crystal & symmetry & method & result \\
\hline
alpha-sodium hydroxide & Cmcm & r2SCAN+rVV10 & rate of change of the band gap with pressure 145 meV/GPa; calculated volume deformation potential of the band gap aV -4.26 eV; calculated change in the smallest direct energy gap per unit volumetric strain -4.26 eV; B 29.3 GPa \\
Ca3As2P & P-62m & r2SCAN+rVV10 & rate of change of the band gap with pressure -5.7 meV/GPa; calculated volume deformation potential of the band gap aV 0.31 eV; B 54.1 GPa \\
YGaO3 & C2/c & r2SCAN & rate of change of the band gap with pressure 58.8 meV/GPa; calculated volume deformation potential of the band gap aV -6.78 eV; calculated change in the smallest direct energy gap per unit volumetric strain -7.19 eV; B 115 GPa \\
copper bismuth oxide & I4/mmm & r2SCAN & rate of change of the band gap with pressure 2.3 meV/GPa; calculated volume deformation potential of the band gap aV -0.34 eV; fractional change in magnetic moment per fractional change in volume 0.16; B 145 GPa \\
AuInSnSe3 & Cmcm & r2SCAN+rVV10 & rate of change of the band gap with pressure -151 meV/GPa; calculated volume deformation potential of the band gap aV 6.28 eV; calculated change in the smallest direct energy gap per unit volumetric strain 4.44 eV; B 41.7 GPa \\
Al4B6O15 & R3 & r2SCAN & rate of change of the band gap with pressure 49.4 meV/GPa; calculated volume deformation potential of the band gap aV -5.08 eV; calculated change in the smallest direct energy gap per unit volumetric strain -4.92 eV; B 103 GPa \\
BiMnWO6 & Cc & r2SCAN+U & rate of change of the band gap with pressure -38.1 meV/GPa; calculated volume deformation potential of the band gap aV 2.70 eV; calculated change in the smallest direct energy gap per unit volumetric strain 2.15 eV; fractional change in magnetic moment per fractional change in volume 0.08; B 70.8 GPa \\
indium monosulfide & R3m & r2SCAN+rVV10 & rate of change of the band gap with pressure -33.3 meV/GPa; calculated volume deformation potential of the band gap aV 0.93 eV; calculated change in the smallest direct energy gap per unit volumetric strain 0.93 eV; B 27.8 GPa \\
Ag3VSe3S & R3m & r2SCAN+rVV10 & rate of change of the band gap with pressure 29.2 meV/GPa; calculated volume deformation potential of the band gap aV -0.71 eV; calculated change in the smallest direct energy gap per unit volumetric strain -1.57 eV; B 24.4 GPa \\
BiZn2VO6 & P-1 & r2SCAN & rate of change of the band gap with pressure -41.8 meV/GPa; calculated volume deformation potential of the band gap aV 3.37 eV; calculated change in the smallest direct energy gap per unit volumetric strain 3.53 eV; B 80.7 GPa \\
La2ScTiS6 & P2_1/c & r2SCAN & rate of change of the band gap with pressure -18.7 meV/GPa; calculated volume deformation potential of the band gap aV 1.49 eV; calculated change in the smallest direct energy gap per unit volumetric strain 1.45 eV; fractional change in magnetic moment per fractional change in volume 0.49; B 79.6 GPa \\
NaBi(SeO4)2 & C2/m & r2SCAN & rate of change of the band gap with pressure 70.1 meV/GPa; calculated volume deformation potential of the band gap aV -1.62 eV; calculated change in the smallest direct energy gap per unit volumetric strain -2.01 eV; B 23.1 GPa \\
Sr2InWO6 & P21/c & r2SCAN+U & rate of change of the band gap with pressure -8.3 meV/GPa; calculated volume deformation potential of the band gap aV 1.31 eV; calculated change in the smallest direct energy gap per unit volumetric strain 1.31 eV; fractional change in magnetic moment per fractional change in volume 0.20; B 158 GPa \\
ZnAl2SiO6 & C2/c & r2SCAN & rate of change of the band gap with pressure -5.7 meV/GPa; calculated volume deformation potential of the band gap aV 0.23 eV; calculated change in the smallest direct energy gap per unit volumetric strain -0.56 eV; B 39.8 GPa \\
TeS & P1 & r2SCAN+rVV10 & rate of change of the band gap with pressure -95.1 meV/GPa; calculated volume deformation potential of the band gap aV 1.56 eV; calculated change in the smallest direct energy gap per unit volumetric strain 0.35 eV; B 16.4 GPa \\
Ba3MoN4 & Pbca & r2SCAN & rate of change of the band gap with pressure 9.8 meV/GPa; calculated volume deformation potential of the band gap aV -0.47 eV; calculated change in the smallest direct energy gap per unit volumetric strain -0.54 eV; B 48.1 GPa \\
In5S5Br & Pmn21 & r2SCAN & rate of change of the band gap with pressure -82.3 meV/GPa; calculated volume deformation potential of the band gap aV 2.90 eV; B 35.3 GPa \\
Sc2Se3 & Fddd & r2SCAN & rate of change of the band gap with pressure -65.8 meV/GPa; calculated volume deformation potential of the band gap aV 3.39 eV; calculated change in the smallest direct energy gap per unit volumetric strain 3.60 eV; B 51.5 GPa \\
C3H9AsN6O4 & P-1 & r2SCAN+rVV10 & rate of change of the band gap with pressure -53.9 meV/GPa; calculated volume deformation potential of the band gap aV 1.02 eV; calculated change in the smallest direct energy gap per unit volumetric strain 0.89 eV; B 18.9 GPa \\
C12H12Br2CdN2O2 & P-1 & r2SCAN+rVV10 & rate of change of the band gap with pressure -178 meV/GPa; calculated volume deformation potential of the band gap aV 3.49 eV; calculated change in the smallest direct energy gap per unit volumetric strain 2.96 eV; B 19.6 GPa \\
silicon phosphide & C2/m & r2SCAN+rVV10 & rate of change of the band gap with pressure -211 meV/GPa; calculated volume deformation potential of the band gap aV 4.62 eV; calculated change in the smallest direct energy gap per unit volumetric strain 4.85 eV; B 21.9 GPa \\
AgScS2 & C2/m & r2SCAN & rate of change of the band gap with pressure -65.2 meV/GPa; calculated volume deformation potential of the band gap aV 3.34 eV; calculated change in the smallest direct energy gap per unit volumetric strain 0.52 eV; B 51.3 GPa \\
Mg2CdTe3 & Cc & r2SCAN+rVV10 & rate of change of the band gap with pressure 106 meV/GPa; calculated volume deformation potential of the band gap aV -4.21 eV; calculated change in the smallest direct energy gap per unit volumetric strain -4.21 eV; B 39.8 GPa \\
tristrontium diantimonide & P-3m1 & r2SCAN+rVV10 & rate of change of the band gap with pressure -112 meV/GPa; calculated volume deformation potential of the band gap aV 3.42 eV; calculated change in the smallest direct energy gap per unit volumetric strain -0.46 eV; B 30.6 GPa \\
KZnGaF6 & Imma & r2SCAN & rate of change of the band gap with pressure 18.4 meV/GPa; calculated volume deformation potential of the band gap aV -0.91 eV; calculated change in the smallest direct energy gap per unit volumetric strain -0.91 eV; B 49.3 GPa \\
CaMgCrO4F & C2/c & r2SCAN+U & rate of change of the band gap with pressure 3.0 meV/GPa; calculated volume deformation potential of the band gap aV -0.27 eV; calculated change in the smallest direct energy gap per unit volumetric strain -0.37 eV; fractional change in magnetic moment per fractional change in volume 0.18; B 89.7 GPa \\
MnZr2TaO8 & C2/m & r2SCAN+U & rate of change of the band gap with pressure -1.6 meV/GPa; calculated volume deformation potential of the band gap aV 0.31 eV; calculated change in the smallest direct energy gap per unit volumetric strain 0.66 eV; fractional change in magnetic moment per fractional change in volume 0.30; B 200 GPa \\
ZnSnF6 & Fm-3m & r2SCAN & rate of change of the band gap with pressure 7.3 meV/GPa; calculated volume deformation potential of the band gap aV -0.67 eV; calculated change in the smallest direct energy gap per unit volumetric strain -0.67 eV; B 91.7 GPa \\
Ag4ZrSe4 & I-42m & r2SCAN+rVV10 & rate of change of the band gap with pressure 33.2 meV/GPa; calculated volume deformation potential of the band gap aV -1.63 eV; calculated change in the smallest direct energy gap per unit volumetric strain -1.15 eV; B 49.3 GPa \\
CuPd2O5 & C2/c & r2SCAN & rate of change of the band gap with pressure 5.2 meV/GPa; calculated volume deformation potential of the band gap aV -0.95 eV; calculated change in the smallest direct energy gap per unit volumetric strain -0.96 eV; fractional change in magnetic moment per fractional change in volume 0.17; B 183 GPa \\
Na2PtO2 & Immm & r2SCAN & rate of change of the band gap with pressure 27.5 meV/GPa; calculated volume deformation potential of the band gap aV -2.07 eV; calculated change in the smallest direct energy gap per unit volumetric strain -0.63 eV; B 75.4 GPa \\
Ga2Se2S & Cc & r2SCAN & rate of change of the band gap with pressure 66.0 meV/GPa; calculated volume deformation potential of the band gap aV -2.17 eV; calculated change in the smallest direct energy gap per unit volumetric strain -2.17 eV; B 33.0 GPa \\